Simulation summary

crystal, symmetry, theory, single-crystal elastic constant C11 [GPa], single-crystal elastic constant C12 [GPa], single-crystal elastic constant C13 [GPa], single-crystal elastic constant C22 [GPa], single-crystal elastic constant C23 [GPa], single-crystal elastic constant C33 [GPa]
CaMg2Pt, Pnma, r2SCAN, 97.5, 51.6, 40.3, 88.4, 45.3, 86.2